Calculated properties

formula	system	method	remark	ΔH(298 K) relative to separated reactants [kJ mol⁻¹]
an intermediate of the gas-phase silylation Ta(N(CH3)2)5 + SiH2Cl2 → Ta(N(CH3)2)4(SiHCl2) + HN(CH3)2	singlet, whose only reacting bonds are the old Ta-N and the new H-N	r2SCAN-D4//ωB97X-D3(BJ)	not checked against measurements	54.0
intermediate of the gas-phase ligand exchange Pt(MeCp)(CH3)3 + Al(C2H5)3 → Pt(C2H5)(MeCp)(CH3)2 + Al(C2H5)2(CH3)	singlet state, after bond formation but before bond cleavage	ωB97M-V//ωB97X-D3(BJ)	not checked against measurements	40.2
the reactant complex of the gas-phase insertion TaH3Cp2 + SiH2 → TaH2(SiH3)Cp2	singlet	r2SCAN-D4//ωB97X-D3(BJ)	not checked against measurements	-130.0
the reactant complex of the gas-phase ligand exchange SiH2Cl2 + Si(CH3)3(N(CH3)2) → SiHCl2N(CH3)2 + SiH(CH3)3	singlet	PW6B95-D3(BJ)//ωB97X-D3(BJ)	not checked against measurements	-23.2